First-principles data

formula; space group; method; transverse speed of sound in a polycrystal [km/s]; elastic Debye temperature [K]
Bi4AsPSe3S; Cm; PET-OMAD-S (machine-learned potential); 1.557; 174.8
Ca4CoCuAg2N2; I4/mmm; PBEsol; 2.857; 361.6
Rb4KAgTe2H2; I4/mmm; BLYP; 1.567; 158.1
Sr2LaNbO6; C2/m; PBEsol; 2.871; 390.2
Al4PAs3; I-42m; PBEsol; 3.474; 409.1
CsKCd2Cl4Br2; I4/mmm; PBEsol; 1.902; 205.4
Cs4Pt2S2TeSe; Cm; LDA; 1.354; 146.3
Be4Zn3CdSe8; P1; MACE-MPA-0 (machine-learned potential); 2.567; 308.5
Zn2Cd2SSe2Te; Amm2; LDA; 1.980; 226.0
Ba4Sc4As3P; I4mm; MACE-MPA-0 (machine-learned potential); 1.760; 182.2
Mg2Zn2STe2Se; Pm; PBEsol; 2.067; 232.0
Al2BP2As; P3m1; PBEsol; 4.239; 533.1